DFT results

Q: What does transition-state theory on HSE06-D3(BJ)//r2SCAN+rVV10 give for the reaction O-H* + HfCp2Me2 → O-Hf(C5H5)Me2* + CpH (HfCp2Me2 = bis(cyclopentadienyl)dimethylhafnium) on wurtzite CoO(0001) with 5.7 bridging OH per nm² (a model of native cobalt oxide) (1.40 nm² cell, gas at 10 Pa) (remark: r2SCAN+rVV10 missed its lab check on sticking probabilities; a lower path may exist; with estimated vibrations)?
A: The log10 of net reaction events per site per second at 150 °C, disregarding competing reactions is -2.4, the log10 of net reaction events per site per second at 250 °C, disregarding competing reactions is -2.2, the log10 of net reaction events per site per second at 350 °C, disregarding competing reactions is -2.0 and the log10 of net reaction events per site per second at 450 °C, disregarding competing reactions is -1.9.